Computed values

Crystal; Case; Functional; Remark; Result
surface reaction NH_ads + O_ads → OH_ads + N_ads on Mo(110); -; RPBE//rev-vdW-DF2; not checked against measurements; reaction energy (each species adsorbed separately) 0.91 eV
a-SiO₂ (4.1 OH/nm²); "reaction O-[C6H15Si]* + MoO2Cl2 → O-MoOCl2(O[C6H15Si])* at a full inhibitor layer of butyl(dimethylamino)dimethylsilane (bound by SiMe2(nBu)(NMe2) + H* → SiC6H15* + C2H7N; 2.1 per nm²), less one molecule per cell,, 1.45 nm² periodic slab model"; r²SCAN+rVV10; "not checked against measurements; one patch of a glass that a learned potential made; the slab has a lower form"; reaction energy (from the separated reactants to the adsorbed products) -0.54 eV